C2H10AlB5N2O10 (space group Pc), (010) surface, ending in H (out of OH) over O (out of OH) and H, from the bulk band edges / r2SCAN+rVV10 / ionization potential 7.54 eV
ClO4PrS(010) slab (space group P21/c), outermost layer O (out of SO2), subsurface Cl, SO (out of SO2), O, O, Pr, Pr, O, O and SO2, from the bulk band edges / r2SCAN (remark: 4f levels left out) / ionization potential 8.87 eV
BaDy2NiO5(011) slab (space group Immm), outermost layer half a layer of Ba, subsurface O, from the bulk band edges / r2SCAN+U (remark: 4f levels left out) / ionization potential 2.99 eV
HfO5Te(110) slab (space group C2/c), outermost layer O, subsurface O, O and Hf, from the bulk band edges / HSE06 / ionization potential 8.64 eV
ordered Zr0.75Ti0.25O2(112) slab (space group I-42m), outermost layer O, subsurface O and 2 O, from the bulk band edges / HSE06 / ionization potential 7.94 eV
F3Ni(01-12) slab (space group R-3), outermost layer F, subsurface 2 F, from the bulk band edges / r2SCAN+U / ionization potential 9.84 eV
RbSn2Br5 (space group I4/mcm), (001) surface, ending in half a plane of Rb over 2 Br, from the bulk band edges / HSE06 / ionization potential 5.36 eV
PtSnTh(100) slab (space group F-43m), outermost layer Pt, subsurface ThSn, from the bulk band edges / r2SCAN / ionization potential 4.61 eV
TaWO5 (space group C2/c), (11-1) surface, ending in half a plane of W over O, from the bulk band edges / r2SCAN+U / ionization potential 6.34 eV
Ba2Mn2Sb2O (space group P63/mmc), (0001) surface, ending in Mn over Sb, from the bulk band edges / r2SCAN+rVV10 / ionization potential 4.77 eV
Ba3O9Ta2V(0001) slab (space group P-3m1), outermost layer half a layer of V, subsurface Ba, from the bulk band edges / HSE06 / ionization potential 2.83 eV
C12H8Cl2FeN4(010) slab (space group P21/c), outermost layer Cl, subsurface Fe, from the bulk band edges / HSE06 / ionization potential 6.99 eV